α-Al2O3 in R-3c, Co on Al's site, neutral, 1e20 defects/cm³
functional: PBEsol (partly with r²SCAN force constants) + T-matrix and Boltzmann transport
remark: the same calculation in r2SCAN missed its lab check
300 K lattice thermal conductivity k_⊥c: 33.7 W m-1 K-1
c-axis lattice thermal conductivity κ_L at 300 K: 34.3 W m-1 K-1

pair of neutral Be and P atoms in vacuum, lowest electronic state found, relative to the separate atoms
functional: scalar-relativistic LDA
remark: not checked against measurements
pair potential V(r) at r = 0.7 Å: 69.10 eV
pair potential V(r) at r = 0.8 Å: 45.27 eV
pair potential V(r) at r = 0.9 Å: 30.77 eV
pair potential V(r) at r = 1 Å: 20.94 eV
pair potential V(r) at r = 1.1 Å: 13.74 eV
pair potential V(r) at r = 1.2 Å: 8.438 eV

amorphous SiO2 after drying, with 1.4 free OH/nm² and exposed, strained Si centers, C atom (bonded to 2 H, C and N; one of 2 alike) of intact adsorbed trimethyl(pyrrolidino)silane, coverage 0.69 per nm²
functional: r²SCAN ΔSCF on r²SCAN+rVV10 geometries
remark: not checked against measurements; one small patch, and a learned potential made the glass; the surface is metastable, as it has a lower form
core-level C 1s binding-energy shift (relative to C bonded to 2 H, N and C in gaseous SiMe3(NC4H8)): 0.79 eV
initial-state part of the C 1s shift (relative to C bonded to 2 H, N and C in gaseous SiMe3(NC4H8)): 1.62 eV
final-state (screening) part of the C 1s shift (relative to C bonded to 2 H, N and C in gaseous SiMe3(NC4H8)): -0.83 eV

hydroxylated monoclinic ZrO2(-111), with 4.5 bridging OH per nm², tricarbonyl(trimethylenemethane)ruthenium adsorbed on a full inhibitor layer of butylphosphonic acid (bound by BuPO3H2 + OH* → PC4H10O3* + H2O; 4.5 per nm²), 1.33 nm² cell, gas at 10 Pa
functional: transition-state theory on ωB97M-V//r²SCAN+rVV10
remark: not checked against measurements; the reference layer relaxed to a lower form; with estimated vibrations
log₁₀ of the equilibrium fractional surface coverage of the undissociated molecule at 250 °C, reactions excluded: -7.8